First-principles data

We ran DFT (PBE) on BaPbZr2O6 (Pmm2) (+2.25% shear strain between [001] and [100]) (remark: doubtful) and found that its directionally averaged hole effective mass (harmonic mean) is 1.757 mₑ. We ran r²SCAN+D3(BJ) on copper zinc oxide (CuZn2O3) (P63mc, hexagonal) (remark: doubtful) and found that its near-Fermi-level density of states (DOS, window half-width ≈ 0.4 eV) is 0.493 states/eV per atom. When magnesium vanadium nitride (Mg4VN4) (P-43m, cubic) (biaxial ε_∥ = -2.4%, (001) plane) is calculated with r²SCAN+rVV10, the magnetic moment is 0.11 μB/atom. When Li3PTe4 (I-42m, tetragonal) is calculated with DFT (PBE), the directionally averaged hole effective mass (harmonic mean) is 0.725 mₑ.